DFT results

1. CsKNa2Te2(10-10) [P-3m1, no. 164], t_film = 9.3 Å: mBEEF (remark: doubtful: it includes the strain energy of another functional's geometry) surface energy 0.50 J/m2
2. La2RuAgC [P4/mmm, no. 123], neutral lanthanum interstitial (La_i), 30-atom simulation cell: SCAN+rVV10 density of states within about 0.4 eV of the Fermi level 0.567 states/eV per atom
3. Ba2CuGe2O7 [P-421m], (100) surface, 4.2 Å film: DFT (PBEsol) electron affinity 3.86 eV
4. LaAuGe [P63/mmc]: HSE12s density of states within about 0.4 eV of the Fermi level 0.408 states/eV per atom
5. Cs2OsO2F4(010) [C2/m, no. 12], t_film = 12.6 Å: HSEsol+SOC ionization energy 6.18 eV
6. VN [I41md], Pb substituting for V, 1 in 18: r2SCAN-L (remark: doubtful: it includes the strain energy of another functional's geometry) substitution energy 8.83 eV
7. Ti5Pt5Ge3Si2 [Imm2, no. 44], neutral antisite platinum on the silicon sublattice (Pt_Si), 30-atom simulation cell: r2SCAN meta-GGA mean outward shift of the defect site's first shell of neighbours 0.182 Å, largest shift of a host atom 0.187 Å
8. TaPt [P4/mmm]: MACE-MPA-0 (machine-learned potential) volume 16.4 Å³/atom
9. BaRhAl6 [P4/mmm, no. 123], neutral rhodium interstitial (Rh_i), 32-atom simulation cell: DFT (PBEsol) density of states within about 0.4 eV of the Fermi level 0.394 states/eV per atom
10. AuCoO2(11-20) [R-3m, no. 166], t_film = 10.0 Å: r2SCAN+rVV10 work function 4.94 eV
11. Ca3Mg4Ge4 [C2/m, no. 12], aluminum-on-germanium substitution (Al_Ge) (6-fold site), sublattice concentration 1/12: HSE06 hybrid DFT substitution energy 1.25 eV
12. YTl2GaI6 [R3, no. 146], neutral interstitial hydrogen atom (H_i), 30-atom simulation cell: DSH (remark: doubtful) calculated widest gap near the Fermi level 1.856 eV
13. Gd2S3-type Sc2O3(100), t_film = 5.6 Å: HISS ionization energy 8.32 eV
14. Mg4Pt4ZnIn3 [P-43m]: r2SCAN+D3(BJ)-ATM energy of formation -0.63 eV/atom
15. Cd2GeSe4 [I-42m], (101) surface, 21.0 Å film: r2SCAN+rVV10 electron affinity 4.37 eV
16. PtGaGe [F-43m], (110) surface, 8.4 Å film: r2SCAN+SOC (remark: doubtful) density of states within about 0.2 eV of the Fermi level 0.516 states/eV per atom
17. Pt4Pd3 [Immm, no. 71]: r2SCAN+SOC density of states within about 0.4 eV of the Fermi level 1.450 states/eV per atom
18. NbRuGe(11-20) [P-6m2, no. 187], t_film = 10.6 Å: HSE12 (remark: doubtful: it includes the strain energy of another functional's geometry) surface energy 2.65 J/m2
19. Co3NiCu2 [P-6m2], (11-20) surface, 4.9 Å film: HSE06 hybrid DFT calculated band gap 0.00 eV
20. CdHg4Zn3S8 [P3m1, no. 156], aluminum-on-zinc substitution (Al_Zn) (site 3 of 3), sublattice concentration 1/9: r2SCAN meta-GGA substitution energy 0.11 eV
21. NpAl4(100) [Imma, no. 74], t_film = 8.8 Å: SOGGA (remark: not the ground state; doubtful: it includes the strain energy of another functional's geometry) surface energy 1.81 J/m2
22. SrIr2In2 [I4/mmm], (100) surface, 9.0 Å film: MVS work function 3.95 eV
23. Sn5Ge8Si [Imm2], In substituting for Ge (site 6 of 8), 1 in 16: r2SCAN+SOC density of states within about 0.4 eV of the Fermi level 0.110 states/eV per atom
24. wakefieldite (YVO4), tungsten-on-yttrium substitution (W_Y), sublattice concentration 1/6: MS-PBEl (remark: doubtful) net spin moment of the cell 2.925 μB
25. Ga2V2O7 [C2/m, no. 12]: r2SCAN meta-GGA shortest distance between two atoms 1.719 Å
26. Co2ZnAl3(101) [P4/mmm, no. 123], t_film = 8.2 Å: DFT (PBEsol) work function 4.19 eV
27. TiIrZn2 [P21/m]: PET-MAD-S 1.6 (machine-learned potential) lowest optical phonon at the zone centre (negative if imaginary) 58.51 cm⁻¹
28. InAl3P2As2 [P3m1, no. 156], neutral arsenic vacancy defect (Vac_As) (next to 3 Al and 1 In), 72-atom simulation cell: PBEsol0 largest spin moment on one atom 0.169 μB
29. BaSrPd2Pb6 [Amm2, no. 38]: HSE06 hybrid DFT calculated band gap 0.00 eV
30. RuCo3Ge3Si [R3], neutral Si-on-Ru antisite, 32-atom cell: PBEsol+DMFT largest lasting moment of a d shell in the paramagnet 0.255 μB, largest instantaneous moment of a d shell 1.429 μB
31. TiAlCl6 [R-3]: r2SCAN meta-GGA net moment 0.12 μB/atom
32. Pd3CuGa2(010) [Ibam, no. 72], t_film = 13.1 Å: DFT (PBEsol) density of states within about 0.2 eV of the Fermi level 0.310 states/eV per atom